Ac2PtGe (Amm2), (001) surface / r2SCAN / E_surf: 0.6 J/m²
cubic Laves phase W2Zr(100) / r2SCAN / E_surf: 3.3 J/m²
TiPt2Au (P4/nmm), (001) surface / r2SCAN / E_surf: 1.6 J/m²
Cu7Pd(211) (Im-3m) / PBE / E_surf: 1.4 J/m²
Pt3Hf(0001) (R-3m) / r2SCAN / E_surf: 1.9 J/m²
BaTaO2N (barium tantalum oxynitride) (P4/mmm), (201)-oriented surface / r2SCAN+rVV10 / E_surf: 1.3 J/m²
Lu3SbS6 (C2/c), (010) surface / r2SCAN+rVV10 / E_surf: 0.3 J/m²
CuNdSi(0001) (P6_3/mmc) / r2SCAN / E_surf: 1.7 J/m²